DFT results

[HSE06] Mg4CuGa (I422), +0.8% biaxial strain in the (110) plane: computed bandgap = 0.00 eV
[HSE06] Fe4Ga3Ge (R3): computed bandgap = 0.00 eV
[PBEsol] CuCo2CrO4 (C2/m), +2.4% biaxial strain in the (001) plane: computed bandgap = 0.00 eV
[r2SCAN] Co3Au3Sn2 (Pm), -1% uniaxial strain along [010]: computed bandgap = 0.00 eV
[HISS] CuPtNiGa (P4/nmm), on the lattice of PtAuNiGa: computed bandgap = 0.00 eV
[HSE06] Mo6SnPb (Pm-3): computed bandgap = 0.00 eV
[TM] MnGa2BiO8 (Cmmm): computed bandgap = 0.00 eV
[HSE06] CuMnGaS3 (P1), spins up-down-up-down: computed bandgap = 1.79 eV
[TASK] Si2C3 (C2/m), +2% uniaxial strain along [100], other dimensions held: computed bandgap = 1.33 eV
[HSE06] Ir7Ni2 (P-31m), on the lattice of Co7Ni2: computed bandgap = 0.00 eV
[LDA] Ga3AlBSb5 (R3m): computed bandgap = 0.00 eV
[LDA] Cd3HgZn4Se8 (R3m), at 6 GPa: computed bandgap = 0.27 eV